Calculated properties

We ran transition-state theory on rev-vdW-DF2//r²SCAN+rVV10 on the reaction [C5H14NSi]* + AlMe2(OiPr) → Me* + [C5H14NSi]AlMe(OiPr)* (AlMe2(OiPr) = isopropoxodimethylaluminium) at a full inhibitor layer of (dimethylamino)trimethylsilane (bound by SiMe3(NMe2) → SiC5H14N* + ½ H2; 2.0 per nm²) on bare W(110) surface (1.48 nm² surface unit cell, gas-phase pressure of 10 Pa) (remark: not checked against measurements; no saddle was found; other bonds change too; the product can fall back, so it assumes a further step that takes 1 s; the products lie above the transition state; with estimated vibrations) and found that its log10 of the site-normalised net rate (s⁻¹) at 150 °C, parallel reactions not considered is -12.6, its log10 of the site-normalised net rate (s⁻¹) at 250 °C, parallel reactions not considered is -13.3 and its log10 of the site-normalised net rate (s⁻¹) at 350 °C, parallel reactions not considered is -13.7. We ran r²SCAN+rVV10 on the reaction MoCp2H2 → C10H11Mo* + H* (by C-H scission; MoCp2H2 = bis(cyclopentadienyl)dihydridomolybdenum) at a full inhibitor layer of acetic acid (bound by AcOH → C2H3O* + O* + ½ H2; 3.9 per nm²), less one molecule per cell, on bare Mo(110) (1.54 nm² cell) (remark: the inhibitors move aside, over an unknown barrier) and found that its Bader charge of the reacting C atom at the transition state is -0.51 e and its Bader charge of the reacting H atom at the transition state is -0.12 e. When a metal with a share of the trapped electrons at interstitial H (charge -1; with two electrons trapped on metals) in amorphous In-Ga-Zn oxide (In:Ga:Zn = 4:2:3) is calculated with LAK ΔSCF on r²SCAN geometries (remark: not checked against measurements; a learned potential made the glass; without the cell's charged background, about 0.2 eV higher per unit of positive charge; most sites may ionize in a larger cell; some sites include a lasting rearrangement of the glass; most sites are probably less stable than at charge +1), the mean In 3d core-level binding-energy shift over 28 In sites (relative to the In mean in the defect-free film) is -0.51 eV, the ΔE_B(In 3d) relative to the In average in the defect-free film (minimum of 28 In sites) is -1.06 eV, the In 3d core-level shift (CLS) from the mean In 3d BE of the defect-free film, maximum across the 28 sites that are In is 0.10 eV, the mean shift in In 3d core-electron binding energy (ΔCEBE) across the 8 sites whose first coordination shell is 3 O, measured from the In average in the defect-free film is -0.48 eV, the mean shift in In 3d core-electron binding energy (ΔCEBE) across the 15 sites whose first coordination shell is 4 O, measured from the In average in the defect-free film is -0.54 eV and the mean shift in In 3d core-electron binding energy (ΔCEBE) across the 5 sites whose first coordination shell is 5 O, measured from the In average in the defect-free film is -0.49 eV. We ran ωB97M-V//ωB97X-D3(BJ) on gas-phase fragmentation of the BiH2⁻ anion to BiH⁻ and atomic hydrogen (remark: not checked against measurements) and found that its reaction energy for dissociation at 0 K is 2.18 eV. When the reaction O-H* + RuO4 → O-RuO3(OH)* at a full inhibitor layer of CF3COOH (bound by CF3COOH + OH* → C2O2F3* + H2O; 3.4 per nm²) on amorphous SiO2 with 4.1 OH per nm² (1.45 nm² cell, gas at 10 Pa) is calculated with transition-state theory on rev-vdW-DF2//r²SCAN+rVV10 (remark: not checked against measurements; one patch of a glass that a learned potential made; the product can fall back, so it assumes a further step that takes 1 s; the slab has a lower form; with estimated vibrations), the log10 of the site-normalised net rate (s⁻¹) at 150 °C, parallel reactions not considered is -31.1, the log10 of the site-normalised net rate (s⁻¹) at 250 °C, parallel reactions not considered is -27.5 and the log10 of the site-normalised net rate (s⁻¹) at 350 °C, parallel reactions not considered is -25.0. We ran ωB97M-V/C-PCM//B3LYP-D4 on the aqueous cleavage of the Si-H bond of Si(SiH3)3-H (a cluster model of silicon) by H3PO4 (3 further explicit waters, etchant at 1 mol/L, direct path with no adduct) (remark: this method missed its lab check; the change with temperature is unreliable) and found that its log₁₀(k_TST/s⁻¹) per bond (80 °C, [etchant] = 1 M) is -8.2 and its log₁₀(k_TST/s⁻¹) per bond (160 °C, [etchant] = 1 M) is -5.9. When (Al, Ta) co-doped rutile TiO2 with 1 Al and 1 Ta on Ti sites in 8 formula units (most stable candidate in the search, 0% biaxially strained (001) layer with Cm symmetry, rutile prototype axes with b ≥ a, monodomain at 0 K with no strain relaxation) is calculated with DFT-PBEsol (remark: the same calculation in r2SCAN+rVV10 missed its lab check; the cell is polar, so this may be a frozen ferroelectric's response; undoped rutile TiO2 comes out much too soft), the smallest principal value of the zero-frequency dielectric tensor is 101, the second-largest principal static dielectric constant is 105 and the static dielectric constant ε_s (largest principal component) is 151. When 3C-SiC (F-43m) with Ge on 6.25% of the C sites (3.0×10²¹ cm⁻³) (periodic array of neutral dopants, at the undoped r2SCAN lattice, site symmetry -43m) is calculated with DFT-r2SCAN (remark: not checked against measurements), the average bond length around Ge is 2.155 Å, the off-site displacement of the germanium atom is 0.00 Å and the ⟨d_NN⟩ of the replaced atom in the pure host is 1.887 Å.